Task: estimate the r2SCAN result for Re3ZnN6 [P63/mcm].
Answer: bulk modulus K 183 GPa